DFT results

compound & space group & case & functional & ρ$_{ph}$(77 K) from Ziman's formula (r2SCAN, with any SOC correction) [μΩ-cm] \\
\hline
Al$_{2}$Ta & Pnma & - & the Boltzmann equation for a metal (r2SCAN, scaled by Ziman's formula, with PBEsol's spin-orbit correction) & 3.89 \\
TaGe & Pnma & spin-orbit: if heavy & the Boltzmann equation for a metal (r2SCAN, scaled by Ziman's formula, with PBEsol's spin-orbit correction) & 30.55 \\